crystal, case, functional, remark, result
H interstitial near the interface of SiO2 on both c-plane faces of 4H-SiC (model no. 3), "1.7 Å into the 4H-SiC from interface 1, the Si face, (0001), of 4H-SiC against SiO2, bonded to 1 C at charge +1, bonded to 3 Si at charge -1", HSE06, one site in one model, "total spin magnetization in charge state 0 1 Bohr magnetons; length of the shortest bond formed by the H atom, with C, charge state 0 1.180 Å; IAO charge of the H atom, charge state 0 0.11 e; Hirshfeld spin moment of the Si atom carrying the most spin, charge state 0 0.33 Bohr magnetons"
oxygen vacancy with an added hydrogen atom near the interface of monoclinic HfO2(001) deposited on amorphous SiO2, 6.2 Å into the amorphous SiO2 from interface 1, HSE06, one site in one model, "total spin magnetization in charge state -1 0.00 Bohr magnetons; length of the shortest bond formed by the H atom, with Si, charge state -1 1.456 Å; IAO charge of the H atom, charge state -1 -0.18 e"